DFT results

| Formula | System | Method | Remark | Result |
|---|---|---|---|---|
| wurtzite AlN(0001) film sandwiched between two Al(111) electrodes under short-circuit boundary conditions | 8 cation planes thick, fcc Al strained to fit the film, abrupt single-domain model, polarized from bottom to top, with one N vacancy in the outermost layer at the bottom interface, one per 58 Å², neutral cell, planes counted from the interface that the polarization points away from | r²SCAN+rVV10 | not checked against measurements; an electrode reconstructed | layer-resolved density of states at EF for cation layer 7 0.0035 per eV per cation; layer-resolved density of states at EF for cation layer 8 0.029 per eV per cation |
| FE PbZr0.5Ti0.5O3 (tetragonal, P4mm, (001) orientation) between the Rh-terminated faces of two RhAl(001) electrodes shorted together | 16 cation planes thick, ending in (Zr,Ti)O2 below and PbO above, ordered alloy, CsCl-type RhAl strained to fit the film, abrupt single-domain model, polarized toward the top interface, planes counted from the interface that the polarization points away from | r²SCAN+rVV10 | not checked against measurements; the electrode is strained by up to 5.2% | layer-resolved density of states at EF for cation layer 7 1.4e-06 per eV per cation; layer-resolved density of states at EF for cation layer 8 2.6e-07 per eV per cation; layer-resolved density of states at EF for cation layer 9 1e-06 per eV per cation; layer-resolved density of states at EF for cation layer 10 2.2e-06 per eV per cation; layer-resolved density of states at EF for cation layer 11 2.5e-05 per eV per cation; layer-resolved density of states at EF for cation layer 12 7.6e-05 per eV per cation |
| a shorted capacitor of polar (Pca21) Hf0.5Zr0.5O2 (001) between W(110) electrodes | 8 cation planes thick, ordered alloy, bcc W strained to fit the film, abrupt single-domain model, polarization counted from cubic fluorite, polarized from bottom to top, with one added O atom between cation planes 2 and 3 from the bottom, one per 79 Å², neutral cell, planes counted from the interface that the polarization points away from | r²SCAN+rVV10 | not checked against measurements; the added atom left the layer that it was put in | layer-resolved density of states at EF for cation layer 7 0.0088 per eV per cation; layer-resolved density of states at EF for cation layer 8 0.21 per eV per cation |
| w-AlN(0001) parallel-plate capacitor (RhAl(110) plates, shorted, V = 0) | 8 cation planes thick, CsCl-type RhAl strained to fit the film, abrupt single-domain model, polarized from bottom to top, with one N moved from the film's outermost layer into the electrode at the top interface, one per 83 Å², neutral cell, planes counted from the interface that the polarization points away from | r²SCAN+rVV10 | not checked against measurements; the electrode is strained by up to 6.4% | layer-resolved density of states at EF for cation layer 7 0.0044 per eV per cation; layer-resolved density of states at EF for cation layer 8 0.015 per eV per cation |
| a shorted capacitor of polar (Pca21) ZrO2 (001) on Ti-ended TiN(111) and under Mo(110) | 8 cation planes thick, rock-salt TiN and bcc Mo strained to fit the film, abrupt single-domain model, polarization counted from cubic fluorite, polarized away from the top interface, planes counted from the interface that the polarization points away from | r²SCAN+rVV10 | not checked against measurements | layer-resolved density of states at EF for cation layer 7 0.075 per eV per cation; layer-resolved density of states at EF for cation layer 8 0.35 per eV per cation |